Simulation summary

[TASK] interstitial O near the interface of SiO2 on Si0.5Ge0.5(001) strained to Si, 0.1 Å into the Si0.5Ge0.5 from interface 1, bonded to 2 Si at charge 0, bonded to 2 Si at charge -2 (remark: one site in one model; a metastable level in HSE06; its rebonding leaves an atom further out short of a bond; the same calculation in HSE06 missed its lab check): Et − Ev (-1/-2), Si0.5Ge0.5 = 0.35 eV